First-principles data

Sc3MgIr8 in P3m1 was studied in r²SCAN, where its mean net atomic charge of Sc from Bader analysis equals 1.68 e, its mean net atomic charge of Mg from Bader analysis equals 1.64 e and its mean net atomic charge of Ir from Bader analysis equals -0.83 e.
Within r2SCAN+rVV10, Ba3Ni in Cmcm is found to have a mean net atomic charge of Ba from Bader analysis of 0.58 e and a mean net atomic charge of Ni from Bader analysis of -1.70 e.